Task: estimate the vdW-DF3-opt1 result for HgMoO4 (C2/c) (-1.2% biaxial strain in the (100) plane).
Answer: strain energy per atom 1.288 meV/atom and mean in-plane stress (negative in compression) -1.113 GPa

Q: What does PET-MAD-S 1.6 (machine-learned potential) give for ordered Ge0.5Si4.5C (Pmm2) (+2.4% uniaxial strain along [100])?
A: The strain energy per atom is 4.204 meV/atom and the stress along the uniaxial loading direction (positive for tension) is 3.649 GPa.

Q: What does PET-OMAD-S (machine-learned potential) give for SrBiAsO6 (P312) (-1.2% biaxial strain in the (0001) plane)?
A: The strain energy per atom is 3.373 meV/atom and the mean in-plane stress (negative in compression) is -3.205 GPa.

Task: estimate the BEEF-vdW result for AgSnGaF6 (P3) (-3% biaxial strain in the (0001) plane).
Answer: strain energy per atom 8.072 meV/atom and mean in-plane stress (negative in compression) -2.480 GPa

Task: estimate the GFN1-xTB (tight binding) result for Al3P2As (I-4m2) (+3% biaxial strain in the (001) plane).
Answer: strain energy per atom 10.52 meV/atom and mean in-plane stress (negative in compression) 2.500 GPa

Q: What does r2SCAN meta-GGA give for InGaAl2P4 (Cm) (-1.5% biaxial strain in the (001) plane)?
A: The strain energy per atom is 4.712 meV/atom and the mean in-plane stress (negative in compression) is -2.353 GPa.

Task: estimate the DFT (PBEsol) result for Al2SiTe (I-42d) (+2.25% shear strain between [001] and [100]).
Answer: strain energy per atom 1.517 meV/atom and σ_shear 0.826 GPa

Q: What does r2SCAN+D3(BJ) give for KGeO6I (P312) (-1.2% uniaxial strain along [1-100])?
A: The strain energy per atom is 1.039 meV/atom and the stress along the uniaxial loading direction (positive for tension) is -1.919 GPa.